First-principles data

Formula  System  Theory  Zero-point energy [eV]  Lowest harmonic wavenumber [cm-1]  Highest harmonic wavenumber [cm-1]
gaseous La(OH)2⁻  singlet, anion of: dihydroxolanthanum  ωB97X-D3(BJ)  0.629  101  3999